Computed values

formula; space group; system; theory; result
AsGa₂O₆P; R3m, #160; -; HSE06+BSE; refractive index at 589 nm including excitonic effects 2.031
Al₃LaMg₄; P4/mmm, #123; lattice fixed to that of Mg₄LaGa₃; DFT (r2SCAN); "near-Fermi-level density of states (DOS, window half-width ≈ 0.2 eV) 0.349 states/eV per atom; Hill shear modulus 35.69 GPa; E_Hill 90.27 GPa; elastic constant C11 103.6 GPa; elastic constant C12 43.59 GPa; elastic constant C13 43.11 GPa"
Pd2TeSe6; P-31m; -; DFT (PBEsol); E_form -0.22 eV per atom
Se₂Zr; R-3m, #166; -; PET-OMat-S+D3(BJ) (machine-learned potential); "elastic constant C44 7.50 GPa; Voigt-Reuss-Hill Poisson ratio ν_VRH 0.278"
fergusonite LuNbO₄; C2/c, #15; -; SevenNet-0 (machine-learned potential); E_form -3.16 eV per atom
TiPtSe4; P2/m; at 1.5 GPa; r2SCAN+D3(BJ); atomic volume 21.1 Å^3/atom
Ag₂Sn₃Sr; P6/mmm, #191; -; DFT (PBEsol); E_form -0.26 eV per atom
Ru4IrCo; P3m1; -2.4% uniaxial strain along [11-20], other dimensions held; DFT (r2SCAN); magnetic moment per atom 0.29 Bohr magnetons per atom